Computed values

At the r2SCAN+rVV10 level, the band of the Mo-Cl stretch of Cl bonded to Mo (one mode per cell) at the reacting site after the step O-MoCl4* + H2O + H2O → O-MoCl3(OH)* + HCl + H2O (earlier: MoCl5 binds at O-H and loses Cl as HCl) on α-cristobalite SiO$_2$(101) slab bearing 4.9 single silanols (≡Si-OH) per square nanometer of surface (1.6 nm² cell) (remark: the product may have lower forms) shows a mean length of the stretching bonds of 2.259 Å and a Cartesian force constant between the bond's two atoms (along the bond) of 14.2 eV/Å².

According to r2SCAN+rVV10, an Mo atom adsorbed on divacancy-defective free-standing graphene (remark: this method missed its lab check) has a binding energy (at its deepest site, against the free atom, positive if bound) of 6.78 eV, an energy relative to the free atom (at the transition state for passing through) of -5.03 eV, an energy relative to bulk Mo (at its deepest site) of -0.79 eV, an energy relative to bulk Mo (at the transition state for passing through) of 0.96 eV, an energy relative to an adatom on the pristine sheet (at its deepest site) of -6.48 eV and an energy relative to an adatom on the pristine sheet (at the transition state for passing through) of -4.73 eV.

At the RPBE//rev-vdW-DF2 level, the loss of one O atom from adsorbed CH$_3$C(N)NC(CH$_2$)CH$_2$O to the Cu(111) surface, leaving CH$_3$C(N)NC(CH$_2$)CH$_2$* and O* (remark: not checked against measurements) shows a reaction energy (each species adsorbed separately) of 0.35 eV.

At the HSE06 on r2SCAN geometries level, an In atom (bonded to 6 O; 3.42 Å from the defect) at interstitial H (charge -1; as H on metal; nearest metals Zn at 1.8 Å, In at 2.0 Å, Zn at 2.1 Å, Ga at 3.1 Å and Ga at 3.4 Å) in a-InGaZnO$_4$ obtained at a quenching rate of 3 K ps⁻¹ (remark: such values missed their lab check, which had only other elements; a learned potential made the glass; usually not the lowest form at this charge; includes a lasting rearrangement of the glass) shows a quadrupole coupling C_Q of ¹¹⁵In of 108 MHz.